Simulation summary

Calculations on BaPt3 (R-3m, rhombohedral) with optPBE-vdW (remark: doubtful: it includes the strain energy of another functional's geometry) yield a heat of formation of -0.65 eV/atom. With HSEsol, we obtain for CaNiIn2 (Cmcm, orthorhombic) a D(E) averaged from about 0.2 eV below to about 0.2 eV above EF of 0.359 states/eV per atom. Calculations on a selenium dopant on a nitrogen site (Se_{N}) in TaMoN (P4/nmm, tetragonal) (12.5% Se) with HSE06 hybrid DFT yield a D(E) averaged from about 0.4 eV below to about 0.4 eV above EF of 0.214 states/eV per atom. With r2SCAN meta-GGA, we obtain for the (1 0 0) surface plane of Na2PtSe2 (Cmc2_1, orthorhombic) (3.7 Å film) a calculated band-gap energy of 1.23 eV. With DFT-LDA, we obtain for the (0 0 1) surface plane of Ba3Pd3Cu (C2/m, monoclinic) (14.9 Å film) a D(E) averaged from about 0.2 eV below to about 0.2 eV above EF of 0.331 states/eV per atom. With r2SCAN meta-GGA, we obtain for As substituting for O in Rb3WO3F3 (R3) (1 in 9) a total magnetic moment per cell of 1 μ_B and a maximum spin magnetic moment on a single atom of 0.455 μ_B. Calculations on the (1 0 0) surface plane of Cd2Zn3S3Se2 (Imm2, orthorhombic) (4.0 Å film) with r2SCAN meta-GGA yield a conduction band minimum below the vacuum level of 3.40 eV. Calculations on a neutral vacant hafnium site (Va_{Hf}) in Hf2ZrInC (P4/mmm, tetragonal) (30-atom cell, from the pure elements) with PET-OMat-S (machine-learned potential) yield an energy of formation of 2.50 eV. With rev-vdW-DF2, we obtain for a neutral fluorine self-interstitial (F_{i}) in FrTl2F7 (Cmmm, orthorhombic) (30-atom cell) a calculated largest gap near EF of 1.585 eV and a calculated E_LUMO − E_HOMO of 0.402 eV. With DFT (PBEsol), we obtain for Ni2B (Pnma, orthorhombic) a heat of formation of -0.32 eV/atom. In the lab, Ni2B (tetragonal, I4/mcm) shows a formation enthalpy of -63.8 kJ/mol, or -0.22 eV/atom (298 K). With HSE06 hybrid DFT, we obtain for a (110)-oriented film of HfAgCuIn (about 14 Å thick, with Li for the outermost Ag) a calculated band-gap energy of 0.00 eV. Calculations on In5Ga2N7 (I-4m2, tetragonal) with r2SCAN meta-GGA yield a cell parameter a of 3.422 Å and a unit cell dimension c of 34.19 Å.